Task: estimate the r2SCAN+rVV10 result for BiIn₂Se₄I (space group Pnma, #62).
Answer: average Bader volume of Bi 25.1 Å³, average Bader volume of In 18.7 Å³, average Bader volume of Se 32.3 Å³ and average Bader volume of I 44.8 Å³

Task: estimate the r²SCAN result for Cs$_{4}$F$_{12}$Hg$_{3}$K (space group Im-3m).
Answer: elastic stiffness constant C$_{11}$ 71.1 GPa, elastic stiffness constant C$_{12}$ 30.7 GPa and elastic stiffness constant C$_{44}$ 12.2 GPa

Q: What does r²SCAN give for VWCrMn (space group F-43m)?
A: The lightness (L*) is 81, the colour parameter a* is 0.00, the CIELAB b* (+ yellow, − blue) is -1 and the C* is 1.

Task: estimate the r²SCAN result for CoTi$_{2}$Zr (space group Cmcm).
Answer: Ti–Co nearest-neighbor distance 2.35 angstrom and Zr–Co nearest-neighbor distance 2.63 angstrom

Q: What does r²SCAN give for Ru$_{5}$Ta$_{6}$W (space group Immm)?
A: The ħω_p (intraband, unscreened) is 4.11 eV, the unscreened plasma energy (minimum over polarisation directions) is 3.58 eV, the lowest-energy plasmon is 16.38 eV, the solar energy absorption of an opaque layer is 41 %, the T$_{lum}$ (film thickness 10 nm) is 15 % and the width of the energy range where the principal components of Re ε differ in sign is 0.00 eV.

Q: What does r²SCAN give for AuYb (space group Pm-3m)?
A: The electron occupation of the 5d subshell per ytterbium atom is 1.9, the ytterbium 5d band centre (filled states only, Fermi level at zero) is -3.11 eV, the electron occupation of the 4f subshell per ytterbium atom is 13.7, the ytterbium 4f band centre (filled states only, Fermi level at zero) is -0.35 eV, the electron occupation of the 5d subshell per gold atom is 9.6 and the gold 5d band centre (filled states only, Fermi level at zero) is -4.96 eV.

Q: What does r²SCAN give for Ru$_{2}$VZn (space group Fm-3m)?
A: The plasma energy is 4.89 eV, the √⟨v_F²⟩ is 3.83 ×10⁵ m/s and the product of electrical resistivity ρ and carrier mean free path λ is 8.55 ×10⁻¹⁶ Ω m².

Q: What does r²SCAN give for NiRuScZn (space group F-43m)?
A: The electron occupation of the 3d subshell per zinc atom is 9.9 and the zinc 3d band centre (filled states only, Fermi level at zero) is -6.77 eV.